DFT results

According to PBEsol ΔSCF on r2SCAN+rVV10 geometries, a C atom (in C10H10LaO3; bonded to H, 2 C and La; C-C 1.41 to 1.42 Å, C-La 2.83 Å; one of 5 alike) of the adsorbed product of the step O-La(C5H5)2* + O3 → O-La(C5H5)(C5H5O3)* (earlier: LaCp3 binds at O-H and loses Cp as CpH) on (101) face of alpha-cristobalite SiO2 carrying 4.9 hydroxyls per square nanometre as single silanols (adsorbate coverage of 0.61 per nm²) (remark: not checked against measurements; the product may have lower forms) has a core-level C 1s binding-energy shift (relative to C bonded to H, 2 C and La in gaseous LaCp3) of -0.40 eV. According to HSE06 ΔSCF on r2SCAN+rVV10 geometries, a C atom (bonded to O and Co; one of 6 alike) of intact adsorbed dicobalt hexacarbonyl tert-butylacetylene on hydroxylated monoclinic HfO2(-111), with 2.3 terminal OH and 2.3 bridging OH per nm² (coverage 0.76 per nm²) (remark: not checked against measurements; less sure, as electrons probably drifted into a level that the hole pulls down) has a core-level C 1s binding-energy shift (relative to C bonded to O and Co in gaseous CCTBA, a mean over 6 such atoms) of -0.04 eV. At the r2SCAN ΔSCF level, Cl on C's site next to Si on C's site in 4H-SiC (P63mc) (4H polytype, charge +3, on the C site with 4 Si at 1.89 Å, atom: C with 4 Si at 1.82 to 1.91 Å, 3.2 Å from the defect) (remark: such values missed their lab check) shows a carbon 1s core-electron binding energy minus its value at the same site in the defect-free lattice of 1.39 eV, a C 1s core-level binding energy shift relative to the average over C sites in the perfect crystal of 1.36 eV, a C 1s initial-state CLS vs. the equivalent site in defect-free bulk of 1.40 eV and a final-state contribution to the C 1s core-level shift relative to the same site in the perfect crystal of -0.01 eV. According to RPBE ΔSCF on r2SCAN+rVV10 geometries, a C atom (bonded to 3 F and C; C-F 1.34 Å, C-C 1.53 Å) of intact adsorbed hexafluoroacetylacetone (enol) on clean (111) surface of platinum (adsorbate coverage of 0.94 per nm²) (remark: not checked against measurements) has a core-level C 1s binding-energy shift (relative to C bonded to 3 F and C in gaseous Hhfac, 1.34, 1.34, 1.34 and 1.52 Å from its heavy neighbours, after adding the adsorbate-free surface's work function) of -2.01 eV. At the PBEsol ΔSCF on r2SCAN+rVV10 geometries level, a C atom (bonded to 3 H and Al, and to Mo of the surface) of intact adsorbed AlMe2(OiPr) on clean (110) surface of molybdenum (adsorbate coverage of 0.89 per nm²) (remark: not checked against measurements; at best metastable, as a reacted form is lower) shows a core-level C 1s binding-energy shift (relative to C bonded to 3 H and Al in gaseous AlMe2(OiPr), 1.95 Å from its heavy neighbour, after adding the adsorbate-free surface's work function) of -1.39 eV. At the r2SCAN ΔSCF on r2SCAN+rVV10 geometries level, a C atom (bonded to 2 H and 2 C) of intact adsorbed Si(nPr)Cl3 on hydroxylated anatase TiO2(001), with 4.7 terminal OH per nm² (coverage 0.78 per nm²) (remark: not checked against measurements; the real surface's full reconstruction is left out) shows a core-level C 1s binding-energy shift (relative to C bonded to 2 H and 2 C in gaseous Si(nPr)Cl3) of -1.11 eV, an initial-state part of the C 1s shift (relative to C bonded to 2 H and 2 C in gaseous Si(nPr)Cl3) of -0.01 eV and a final-state (screening) part of the C 1s shift (relative to C bonded to 2 H and 2 C in gaseous Si(nPr)Cl3) of -1.10 eV. According to r2SCAN ΔSCF on r2SCAN+rVV10 geometries, a C atom (in a molecule with no bond to the surface; bonded to H and 2 N; C-N 1.32 to 1.34 Å) of intact adsorbed 1,2,4-triazole on (2×1)-reconstructed Si(100) surface with one Si–OH and one Si–H per dimer, all Si–OH on the same side of the row (adsorbate coverage of 0.85 per nm²) (remark: not checked against measurements; the surface is metastable, as it has a lower form) has a core-level C 1s binding-energy shift (relative to C bonded to H and 2 N in gaseous triazole, 1.32 and 1.34 Å from its heavy neighbours) of -1.33 eV, an initial-state part of the C 1s shift (relative to C bonded to H and 2 N in gaseous triazole, 1.32 and 1.34 Å from its heavy neighbours) of 0.00 eV and a final-state (screening) part of the C 1s shift (relative to C bonded to H and 2 N in gaseous triazole, 1.32 and 1.34 Å from its heavy neighbours) of -1.33 eV. At the HSE06 ΔSCF on r2SCAN+rVV10 geometries level, a C atom (bonded to 3 H and O) of intact adsorbed MeOH on bare, unpassivated (1-102) surface of the α polymorph of Al2O3 (adsorbate coverage of 0.82 per nm²) (remark: not checked against measurements) shows a C 1s core-level shift (CLS) with respect to carbon bonded to 3 H and one O in the free methanol molecule of -0.41 eV. According to PBEsol ΔSCF on r2SCAN+rVV10 geometries, a C atom (bonded to 2 H and 2 C) of intact adsorbed (3-dimethylaminopropyl)dimethylindium on bare Cu(111) (coverage 1.14 per nm²) (remark: not checked against measurements; partly dissociated, with a bond stretched by over 18%; at best metastable, as a reacted form is lower) has a core-level C 1s binding-energy shift (relative to C bonded to 2 H and 2 C in gaseous InMe2(dmp), after adding the adsorbate-free surface's work function) of -1.26 eV. At the PBEsol ΔSCF on r2SCAN+rVV10 geometries level, a C atom (in C5H4; bonded to H and 2 C, and to Ru of the surface; C-C 1.47 to 1.48 Å, C-surface Ru 2.10 Å; one of 2 alike) of the adsorbed product of the step C5H5* → C5H4* + H* (earlier: Cp is adsorbed alone) on clean (0001) surface of ruthenium (adsorbate coverage of 0.99 per nm²) (remark: not checked against measurements; the product may have lower forms) shows a core-level C 1s binding-energy shift (relative to C bonded to H and 2 C in gaseous CpH, C-C 1.35 to 1.46 Å, after adding the adsorbate-free surface's work function) of -1.45 eV. According to PBEsol ΔSCF on r2SCAN+rVV10 geometries, a C atom (in C5H11O2; bonded to 3 H and C; one of 3 alike) of reacted tBuCOOH (turned into C5H11O2 (with H from the slab, on Si)) on H-terminated Si0.5Ge0.5(100)-(2×1) (one H per dimer atom) (adsorbate coverage of 0.82 per nm²) (remark: not checked against measurements; one random arrangement of the alloy; other products may be lower) has a core-level C 1s binding-energy shift (relative to C bonded to 3 H and C in gaseous tBuCOOH, a mean over 3 such atoms) of -0.92 eV. At the r2SCAN ΔSCF on r2SCAN+rVV10 geometries level, a C atom (in C4H10AlO; bonded to 3 H and C; one of 2 alike) of the adsorbed product of the step O-H* + AlMe2(OiPr) → O-AlMe(OiPr)* + CH4 on amorphous Ta2O5 bearing 4.7 OH groups per square nanometer (adsorbate coverage of 0.79 per nm²) (remark: not checked against measurements; one small patch, and a learned potential made the glass; the surface is metastable, as it has a lower form; the product may have lower forms) shows a C 1s binding energy shift relative to C bonded to 3 H and C in gas-phase AlMe2(OiPr) of -0.97 eV, an initial-state part of the C 1s shift (relative to C bonded to 3 H and C in gaseous AlMe2(OiPr)) of -0.27 eV and a core-hole screening contribution to the C 1s shift relative to C bonded to 3 H and C in gaseous dimethylaluminium isopropoxide of -0.70 eV. At the HSE06 ΔSCF on r2SCAN+rVV10 geometries level, a C atom (in C9H24HfN3; bonded to 3 H and N; C-N 1.46 Å; one of 2 alike) of the adsorbed product of the step O-H* + Hf(NEtMe)4 → O-Hf(NEtMe)3* + HNEtMe on hydroxylated bixbyite In2O3(111), with 3.4 bridging OH per nm² (coverage 0.56 per nm²) (remark: not checked against measurements; the product may have lower forms) shows a C 1s binding-energy shift relative to gas-phase Hf(NEtMe)4 (C bonded to 3 H and N), averaged over 4 atoms of this kind of -1.08 eV. At the PBEsol ΔSCF on r2SCAN+rVV10 geometries level, a C atom (in C5H4F3O2, which has no bond to the surface; bonded to 3 H and C) of reacted trifluoroacetylacetone (enol) (split into C5H4F3O2 (with no bond to the surface) and H (on N)) on β-Si3N4(0001) termination carrying 6.0 NH2 + 6.0 NH per nm² (adsorbate coverage of 0.67 per nm²) (remark: not checked against measurements; other products may be lower) shows a core-level C 1s binding-energy shift (relative to C bonded to 3 H and C in gaseous Htfac) of -2.60 eV. According to PBEsol ΔSCF on r2SCAN+rVV10 geometries, a C atom (bonded to H and 2 C, and to 3 W of the surface) of intact adsorbed ZrCp(NMe2)3 on bare W(110) (coverage 0.88 per nm²) (remark: not checked against measurements; partly dissociated, with a bond stretched by over 18%) has a core-level C 1s binding-energy shift (relative to C bonded to H, 2 C and Zr in gaseous ZrCp(NMe2)3, after adding the adsorbate-free surface's work function) of -0.13 eV. According to PBEsol ΔSCF on HSE06 geometries, a C atom (bonded to 1 C at 1.64 Å and 3 Si at 1.90 to 1.94 Å; 1.7 Å from the defect's centre; 1.3 Å into the 4H-SiC from the interface at the Si face (0001) of 4H-SiC) at a regular C-C bond with added F (charge -1; 0.2 Å into the 4H-SiC from the interface at the Si face (0001) of 4H-SiC) in a stack of SiO2 on the polar faces of 4H-SiC (model 4) (remark: atoms' shifts narrowly missed their lab check; one small model of the interface; the passivant doesn't stay bonded at the defect) has a C 1s core-level shift relative to the mean binding energy inside defect-free 4H-SiC of 0.28 eV, a C 1s core-level shift in the initial-state approximation, relative to the average for atoms inside the 4H-SiC in the absence of the defect of 0.16 eV and a C 1s CLS, final-state part (ref. mean line inside defect-free 4H-SiC) of 0.12 eV. At the PBEsol ΔSCF on r2SCAN+rVV10 geometries level, a C atom (bonded to 2 F and C) of intact adsorbed hexafluorobutadiene on bare m-ZrO2(-111) surface (adsorbate coverage of 0.75 per nm²) (remark: not checked against measurements; at best metastable, as a reacted form is lower) shows a C 1s CLS vs. the C site with 2 F and one C as bonded neighbors in gas-phase C4F6 of -1.52 eV. According to HSE06 ΔSCF on r2SCAN+rVV10 geometries, a C atom (in C2H6GaO; bonded to 2 H, C and Ga) of the adsorbed product of the step O-GaEt2* + H2O → O-GaEt(OH)* + C2H6 (earlier: GaEt3 binds at O-H and loses Et as C2H6) on hydroxylated (010) surface of β-Ga2O3 with OH densities of 5.8 nm⁻² (terminal) and 5.8 nm⁻² (bridging) (adsorbate coverage of 0.73 per nm²) (remark: not checked against measurements; the product may have lower forms) has a C 1s chemical shift relative to C bonded to 2 H, C and Ga in gas-phase Ga(C2H5)3 of -0.04 eV. At the r2SCAN ΔSCF on r2SCAN+rVV10 geometries level, a C atom (in C2H6AlO; bonded to 2 H, C and Al) of the adsorbed product of the step O-AlEt2* + H2O → O-AlEt(OH)* + C2H6 (earlier: AlEt3 monomer binds at O-H and loses Et as C2H6) on amorphous InGaZnO4 with 6.9 OH per nm² (coverage 0.86 per nm²) (remark: not checked against measurements; one small patch, and a learned potential made the glass; the surface is metastable, as it has a lower form; the product may have lower forms) shows a XPS chemical shift of C 1s with respect to C bound to 2 H, C and Al in gaseous triethylaluminium of -1.54 eV, an initial-state C 1s CLS referenced to C bonded to 2 H, C and Al in AlEt3 vapor of -0.82 eV and a core-hole screening contribution to the C 1s BE shift, referenced to C bonded to 2 H, C and Al in gaseous Al(C2H5)3 of -0.72 eV. According to PBEsol ΔSCF on r2SCAN+rVV10 geometries, a C atom (bonded to 3 H and C; one of 6 alike) of intact adsorbed W(NtBu)2(NMe2)2 on bare Ir(111) (coverage 0.63 per nm²) (remark: not checked against measurements; a charge-transfer final state, so the main line may lie higher) has a core-level C 1s binding-energy shift (relative to C bonded to 3 H and C in gaseous W(NtBu)2(NMe2)2, after adding the adsorbate-free surface's work function) of 0.62 eV.